With r2SCAN+rVV10, we obtain for the (110) facet of indium aluminum antimonide In3AlSb4 (P-43m, #215) a surface formation energy of 0.60 J m⁻².

Calculations on Al2SbAs (P-4m2) with HSE06 yield a computed energy gap of 1.34 eV.

With r2SCAN, we obtain for Ti6O (P-31c) a r2SCAN-calculated fluorine adsorption energy ΔE_F of -3.071 eV.

With vdW-DF-cx, we obtain for Ca18ScGa17Se18S27 (P3m1, #156) a mean atomic volume of 24.1 A^3/atom.

With r2SCAN, we obtain for the (10-1) facet of calcium tantalum nitride Ca2TaN3 (C2/c, #15) a surface formation energy of 1.21 J m⁻².

With r2SCAN, we obtain for In5As3Se3 (P31m, #157) an E_form of -0.50 eV atom⁻¹.

Calculations on GaAl7Te16O44 (P1, #1) with r2SCANh yield an E_form of -1.68 eV atom⁻¹.

With r2SCAN, against HSE06's band edges, we obtain for Y_Zr in zirconium tin oxide ZrSnO4 (Cmmm, #65) an acceptor ionisation energy (E_A − E_V) of 0.67 eV and a min(E_T − E_V, E_C − E_T) for the deepest defect level of 0.67 eV.

Calculations on the strontium beryllium phosphide Sr2BeP2 (Cmc21, #36) with HSE06 yield a computed energy gap of 0.26 eV.

Calculations on Mg14FeSnSi8O32 (P-1, #2) with r2SCANh yield a computed energy gap of 2.92 eV.

Calculations on the cesium manganese sulfide CsMn4S8 (R-3m, #166) with r2SCAN yield a modulus of rigidity (G) of 12 GPa and a Young's modulus (Y) of 31 GPa.

Calculations on the bismuth cobalt gallium sulfide Bi7CoGa16S32 (I4, #79) with r2SCAN yield a maximum local magnetic moment of 2.29 μ_B and a saturation magnetization of 0.02 T.

Calculations on Cu3POSe3 (Cm) with r2SCAN yield a computed energy gap of 0.49 eV.

With r2SCAN, we obtain for xenotime YPO4 (I41/amd, #141) a mass per unit volume of 4.25 g cm⁻³, an energy relative to competing phases of -193 meV/atom and a cohesive energy (E_coh) of 6.45 eV atom⁻¹. In experiments on it, the density is 4.307 g/cm³ (xenotime (zircon type), 299 K, X-ray density, X-ray diffraction).

With r2SCAN with the RPA's correction, we obtain for neutral Vac_C in zirconium tantalum carbide ZrTa5C6 (C2/m, #12) a formation energy of a neutral vacancy of the highest-electronegativity element, including the random phase approximation correction of 0.84 eV.

With r2SCAN, we obtain for the rubidium zinc arsenide RbZn4As3 (P4/mmm, #123) an E_form of -0.39 eV atom⁻¹.

With r2SCAN, we obtain for the (011) surface of Ge2SiS6 (Ibam) an ionization potential (IP) of 6.59 eV.

Calculations on the barium hafnium titanium selenide Ba16HfTi7Se32 (Cm, #8) with HSEsol yield a computed energy gap including spin-orbit interaction of 2.70 eV, a mass per unit volume of 5.06 g cm⁻³ and an energy relative to competing phases of 13 meV/atom.

Calculations on rock-salt MgS with G₀W₀@r2SCAN yield a computed direct QP gap (G₀W₀+SOC) of 5.80 eV and a computed difference between the direct and fundamental band gaps (G0W0+SOC) of 0.94 eV.

With HSE06, we obtain for K2SrNb5SbCl18 (P1, #1) a net magnetic moment μ of 0.00 Bohr magnetons per atom.

With the study of adsorption in HSE06 (starting from r2SCAN's structures), we obtain for the (102) surface of AgZn2InTe4 (I-42m) an adsorption energy E_ads of CO calculated with the HSE06 hybrid functional of -0.17 eV.

Calculations on the silver zinc aluminum selenide AgZn2AlSe4 (I-42m, #121) with HSE06 with spin-orbit coupling yield a computed energy gap of 2.18 eV.

With r2SCAN, we obtain for orthorhombic Zr3N4 (NSP calculation) an E_form of -1.74 eV atom⁻¹.

With r2SCAN, we obtain for interstitial Si in Pd9GaSn2 (I4mm) (remark: with the framework broken) a binding energy E_b of one inserted Si atom of -0.29 eV.